Calculated properties

1. LaCuPBr (R-3m): r²SCAN+rVV10 splitting of the top two valence bands 0.00 eV
2. hexagonal K6ZnS4 (potassium zinc sulfide) (P6_3mc): r²SCAN+rVV10 splitting of the top two valence bands 0.00 eV
3. K2SrZrTe4 (P2/m): r²SCAN+rVV10 splitting of the top two valence bands 0.18 eV
4. triclinic C10H7NS (P-1): r²SCAN+rVV10 splitting of the top two valence bands 0.06 eV
5. Y4O4Te3 (Amm2): r2SCAN splitting of the top two valence bands 0.45 eV
6. monoclinic BiMoO4F (P2_1/c): r2SCAN splitting of the top two valence bands 0.00 eV
7. trigonal Cs2La2Te3S (P3m1): r²SCAN+rVV10 splitting of the top two valence bands 0.00 eV
8. monoclinic CsPaOBr4 (C2/m): r²SCAN+rVV10 splitting of the top two valence bands 0.06 eV
9. LaBi2O4Cl (P4/mmm): r2SCAN splitting of the top two valence bands 0.26 eV
10. triclinic C8H9N3O2S2 (P-1): r²SCAN+rVV10 splitting of the top two valence bands 0.15 eV
11. orthorhombic PdAs2O6 (Pmna): r2SCAN splitting of the top two valence bands 0.00 eV
12. C6H8O3 (P21/c): r²SCAN+rVV10 splitting of the top two valence bands 0.00 eV
13. monoclinic CsNaThO3 (cesium sodium thorium oxide) (P2_1/m): r2SCAN splitting of the top two valence bands 0.08 eV
14. rhombohedral Ba3YRhO6 (barium yttrium rhodium oxide) (R-3c): r2SCAN splitting of the top two valence bands 0.00 eV
15. trigonal AgAsSe2 (P3m1): r²SCAN+rVV10 splitting of the top two valence bands 0.55 eV
16. wurtzite InP: r²SCAN+rVV10 splitting of the top two valence bands 0.00 eV
17. triclinic C16H12ClFO3S (P-1): r²SCAN+rVV10 splitting of the top two valence bands 0.02 eV
18. triclinic K3InO3 (potassium indium oxide) (P-1): r2SCAN splitting of the top two valence bands 0.00 eV
19. monoclinic Ga4SnS7 (gallium tin sulfide) (Pc): r2SCAN splitting of the top two valence bands 0.00 eV
20. hexagonal Mg3ReH7 (magnesium rhenium hydride) (P6_3/mmc): r2SCAN splitting of the top two valence bands 0.00 eV
21. triclinic C14H18N4O2 (P-1): r²SCAN+rVV10 splitting of the top two valence bands 0.02 eV
22. orthorhombic FrBeF3 (francium beryllium fluoride) (Pnma): r2SCAN splitting of the top two valence bands 0.00 eV
23. monoclinic SrIn2(P2O7)2 (C2/c): r2SCAN splitting of the top two valence bands 0.00 eV
24. CaHfF6 (Cmme): r2SCAN splitting of the top two valence bands 0.06 eV
25. monoclinic CsYSiO4 (P2_1/m): r2SCAN splitting of the top two valence bands 0.04 eV
26. K3AuO2 (P42/mnm): r2SCAN splitting of the top two valence bands 0.00 eV
27. monoclinic K3SbBr6 (P2_1/c): r²SCAN+rVV10 splitting of the top two valence bands 0.00 eV
28. rhombohedral Rb3Ac3HfO8 (rubidium actinium hafnium oxide) (R-3m): r2SCAN splitting of the top two valence bands 0.00 eV
29. tetragonal Rb4MgH6 (rubidium magnesium hydride) (P4/mnc): r2SCAN splitting of the top two valence bands 0.00 eV
30. cubic NaInBr2 (sodium indium bromide) (Fd-3m): r²SCAN+rVV10 splitting of the top two valence bands 0.00 eV
31. Tl6SnCl8 (R-3): r²SCAN+rVV10 splitting of the top two valence bands 0.66 eV
32. triclinic Cs2B4O5(OH)4·H2O (P-1): r2SCAN splitting of the top two valence bands 0.00 eV